DFT results

Compound, Symmetry, System, Method, Result
rhombohedral Be₃MgS₂Te₂, R3m, -, DFT-PBE, volume per atom 20.8 Å³ per atom
LaH3, Fm-3m, +0.5% uniaxial strain along [110], revPBE, wavenumber of the lowest-lying optical phonon at the Brillouin zone centre (negative if imaginary) 261.9 cm⁻¹
orthorhombic HfVP₂, Imm2, -, rVV10, volume per atom 16.2 Å³ per atom
simple cubic bismuth, Pm3̄m, -, WC, DOS within ~0.2 eV of E_F 0.576 states/eV per atom; mean magnitude of the group velocity on the Fermi surface 16.33 10⁵ m/s